Calculated properties

Q: What does vdW-DF3-opt2 give for a neutral Zn vacancy in Ba4Au3Zn [Pmm2] (32-atom cell, from the pure elements) (remark: doubtful: it includes the strain energy of another functional's geometry)?
A: The formation energy is 0.5 eV.

Task: estimate the MACE-MPA-0 (machine-learned potential) result for a neutral Pt-on-Co antisite (Pt_Co) (site 3 of 5) in Co5Pt7 [Cm] (36-atom cell, Pt-rich).
Answer: formation energy -0.1 eV

Q: What does vdW-DF-C09 give for the neutral S vacancy (V_S) in CSZr2 MAX phase [P6_3/mmc] (32-atom cell, from the pure elements) (remark: doubtful: it includes the strain energy of another functional's geometry)?
A: The formation energy is 5.0 eV.

Task: estimate the HSE06 result for the neutral Y vacancy (V_Y) (next to 2 Pd and 2 Se) in Pd2Se2Y7 [Imm2] (33-atom cell, from the pure elements) (remark: doubtful: it includes the strain energy of another functional's geometry).
Answer: formation energy 2.5 eV

Task: estimate the GGA-PBEsol result for the neutral N vacancy (V_N) (site 2 of 3) in BaCuK2N6O12 [Fmmm] (44-atom cell, from the pure elements).
Answer: formation energy 1.3 eV

Task: estimate the GGA-PBEsol result for neutral interstitial H (H_i) in ordered Ga0.125Al0.875P0.875As0.125 [Cm] (32-atom cell, from the pure elements).
Answer: formation energy 1.6 eV

Task: estimate the r²SCAN result for a neutral As-on-Sb antisite (site 1 of 2) in In7PAs4Sb2 [P1] (28-atom cell, from the pure elements).
Answer: formation energy -0.3 eV

Q: What does r²SCAN give for the neutral Ir vacancy (V_Ir) (next to 12 Ir) in InIr7 [Fm-3m] (32-atom cell, Ir-rich)?
A: The formation energy is 2.8 eV.

Q: What does GGA-PBEsol give for the neutral vanadium vacancy (Vac_V) (site 2 of 4) in Hf3NbV8 [Cm] (36-atom cell, from the pure elements) (remark: doubtful: it relaxed to a cell whose proportions differ from the given one's by over 8%)?
A: The formation energy is 1.9 eV.

Q: What does SOGGA11 give for a neutral Li interstitial in CaCuO2 [P4/mmm] (32-atom cell, from the pure elements) (remark: doubtful: it includes the strain energy of another functional's geometry)?
A: The formation energy is 0.1 eV.

Task: estimate the HSE06 result for the neutral Al vacancy (V_Al) in AlMg5Pd [P4/mmm] (56-atom cell, from the pure elements) (remark: doubtful: it includes the strain energy of another functional's geometry).
Answer: formation energy 0.8 eV

Q: What does r²SCAN+SOC give for the neutral Ag vacancy (V_Ag) in Ag3LaZn2 [P6/mmm] (36-atom cell, from the pure elements) (remark: doubtful: it includes the strain energy of another functional's geometry)?
A: The formation energy is 1.0 eV.

Q: What does HSE06 give for a neutral Fe vacancy in LaFe2Ga9 [P6/mmm] (24-atom cell, from the pure elements) (remark: doubtful: it includes the strain energy of another functional's geometry)?
A: The formation energy is -0.3 eV.

Task: estimate the r²SCAN result for a neutral Ti-on-Ni antisite (Ti_Ni) in NiSi4Ti [C2/m] (36-atom cell, from the pure elements).
Answer: formation energy 2.3 eV

Task: estimate the HSE06 result for the neutral Ca vacancy (V_Ca) (14-fold site) in Au3Ca2In2Pd [P3m1] (32-atom cell, from the pure elements) (remark: doubtful: it includes the strain energy of another functional's geometry).
Answer: formation energy 3.0 eV

Task: estimate the PET-OMat-S (machine-learned potential) result for the neutral Na vacancy (V_Na) in AsCsNa2 [Pmmn] (32-atom cell, from the pure elements).
Answer: formation energy 0.6 eV